First-principles data

(101)-oriented α-cristobalite SiO2 with 4.9 single surface silanol groups per square nanometer, etch step (*O)2SiF2 + PF3(g) → (*O)SiF3 + *OPF2 (PF3 breaking the Si-O back bond; once the site has reacted with 1 HF), cell area 1.63 nm²
functional: HSE06-D3(BJ)//r²SCAN+rVV10
calculated electronic band gap of the thin slab prior to the step, with surface states included: 7.72 eV
slab HOMO energy vs. vacuum before the reaction step: -9.16 eV
vacuum-referenced lowest unoccupied eigenvalue of the slab prior to the step: -1.44 eV
calculated gap between the highest occupied and lowest unoccupied levels of the thin slab at the TS, including surface states: 6.48 eV
calculated electronic gap of the thin slab model with surface-bound products, counting surface states: 6.64 eV

Si(100)-(2×1), with one F on each dimer atom, etch step (*Si)2(*SiF)SiF + HF(g) → (*Si)2SiF2 + *SiHF (HF breaking the Si-Si dimer bond; biaxially strained by +2%), 1.23 nm² cell
functional: HSE06-D3(BJ)//r²SCAN+rVV10
remark: its k-points omit Γ, so the gap may be too wide
calculated electronic band gap of the thin slab prior to the step, with surface states included: 1.84 eV
slab HOMO energy vs. vacuum before the reaction step: -7.25 eV
vacuum-referenced lowest unoccupied eigenvalue of the slab prior to the step: -5.41 eV
calculated gap between the highest occupied and lowest unoccupied levels of the thin slab at the TS, including surface states: 1.85 eV
calculated electronic gap of the thin slab model with surface-bound products, counting surface states: 1.90 eV

amorphous Si3N4 with 4.3 F and 4.3 NH per nm², etch step (*N)3SiF + COF2(g) → (*N)2SiF2 + *N(COF) (COF2 breaking the Si-N back bond), at the Si that starts bonded to F at 1.58, N at 1.73, N at 1.77 and N at 1.80 Å, whose 1.77 Å bond breaks, 1.16 nm² cell
functional: HSE06-D3(BJ)//r²SCAN+rVV10
remark: its edge-sharing tetrahedra may be unusually reactive; one patch of a glass that a learned potential made; one site of one small amorphous model; the surface is metastable, as it has a lower form
calculated electronic gap of the thin slab model with surface-bound products, counting surface states: 5.04 eV